Calculated properties

(10-10)-oriented hexagonal H₄NF surface, 11.3 Å film / HSEsol / calculated band gap 7.43 eV
wurtzite MgO [P63mc], (10-10) surface, 5.7 Å film / HSE06@PBE / calculated band gap 4.49 eV; vs experimental value: bulk MgO (phase not stated): band gap = 7.8 eV (bulk value, approximate)